HfSnPt3Se10 in P3m1 (at 1.5 GPa) was studied in HISS, where its calculated band-gap energy equals 0.00 eV. Within HSE06, Ta$_{3}$Pd$_{2}$Zn in P4mm is found to have a calculated band-gap energy of 0.00 eV. HfZrPtSe$_{6}$ in P3m1 ((0001) in-plane biaxial strain of +1%) was studied in sX-LDA (remark: doubtful: the gap is so narrow that the bands may be crossed or inverted), where its calculated band-gap energy equals 0.12 eV. Within SCAN+rVV10, SrCuAl3 in Fmm2 is found to have a calculated band-gap energy of 0.00 eV.